Computed values

Calculations on Si(NCO)2⁻(g) → Si(NCO)(g) + NCO⁻(g) with ωB97M-V//ωB97X-D3(BJ) (remark: not checked against measurements) yield a dissociation energy at 0 K of 2.41 eV.
With ωB97M-V//ωB97X-D3(BJ), we obtain for the gas-phase dissociation BCl3(NMe3)⁻ (in loosely held pieces) → BCl3⁻ + NMe3 (remark: not checked against measurements; the ion is at best metastable; a dipole-bound anion wouldn't show in this basis) a dissociation energy at 0 K of 0.22 eV.
Calculations on cleavage of free MoSF⁺ into MoF and S with the charge retained on the S fragment with ωB97M-V//ωB97X-D3(BJ) (remark: not checked against measurements) yield a dissociation energy at 0 K of 6.40 eV.
Calculations on the gas-phase dissociation C2H5I⁻ (in loosely held pieces) → CH2ICH2 + H⁻ (parent molecule: iodoethane) with ωB97M-V//ωB97X-D3(BJ) (remark: not checked against measurements) yield a dissociation energy at 0 K of 4.11 eV.
Calculations on the gas-phase dissociation GaCl3(NCMe)⁺ → GaCl2(NCMe)⁺ + Cl (NCMe: acetonitrile) with ωB97M-V//ωB97X-D3(BJ) (remark: not checked against measurements) yield a dissociation energy at 0 K of 0.84 eV.
With ωB97M-V//ωB97X-D3(BJ), we obtain for cleavage of free SiH2FBr⁺ into SiH2F and Br with the charge retained on the Br fragment (remark: not checked against measurements) a dissociation energy at 0 K of 5.06 eV.
Calculations on the gas-phase dissociation PGMEA⁺ (rearranged) → CH3OCH2C(CH3)OC(O)CH3 + H⁺ (parent molecule: 1-methoxy-2-propyl acetate) with ωB97M-V//ωB97X-D3(BJ) (remark: not checked against measurements) yield a dissociation energy at 0 K of 9.31 eV.
Calculations on the gas-phase dissociation SiH3Me⁺ → SiH3 + CH3⁺ with ωB97M-V//ωB97X-D3(BJ) (remark: not checked against measurements) yield a dissociation energy at 0 K of 3.13 eV.
Calculations on the fragmentation of gaseous CH2ClBr⁺ to CH2Cl⁺ and a neutral Br atom with ωB97M-V//ωB97X-D3(BJ) (remark: not checked against measurements) yield a dissociation energy at 0 K of 0.88 eV.
With ωB97M-V//ωB97X-D3(BJ), we obtain for the gas-phase dissociation IrMe(CO)2⁻ → IrMe(CO)⁻ + CO (remark: not checked against measurements) a dissociation energy at 0 K of 1.30 eV.
Calculations on the gas-phase dissociation CHClI2⁺ (rearranged) → CHI2 + Cl⁺ with ωB97M-V//ωB97X-D3(BJ) (remark: not checked against measurements) yield a dissociation energy at 0 K of 6.94 eV.
With ωB97M-V//ωB97X-D3(BJ), we obtain for the gas-phase dissociation SbCl2⁺ → SbCl⁺ + Cl (remark: not checked against measurements) a dissociation energy at 0 K of 3.24 eV.